formula & space group & system & theory & result \\
\hline
monoclinic SrCaO$_4$ & P2/c & - & AFQMC & cohesive energy 4.521 eV/atom \\
rhombohedral In$_6$WO$_{12}$ & R$\bar{3}$ & -2.4% uniaxial strain along [0001] & GGA-PBEsol & lowest optical phonon at the zone centre (negative if imaginary) 85.65 cm⁻¹; mean electronic relative permittivity 5.432; long-wavelength refractive index (mean over directions) 2.331; birefringence (extraordinary less ordinary index) -0.076 \\
rhombohedral Mg$_2$AuZn$_3$ & R$\bar{3}$m & - & MACE-MPA-0 (machine-learned potential) & formation energy -0.3 eV per atom \\
monoclinic K$_2$ScSbTe$_3$S & Pm & +2.4% uniaxial strain along [001], other dimensions held & MACE-MPA-0 (machine-learned potential) & energy relative to the unstrained cell 2.760 meV/atom; uniaxial stress, positive in tension 1.102 GPa \\